Computed values

Task: estimate the r²SCAN result for ErFe4B (erbium iron boride) [P6/mmm].
Answer: width of hyperbolic range 0.00 eV and mean interband ε2 from 800 to 2500 nm 39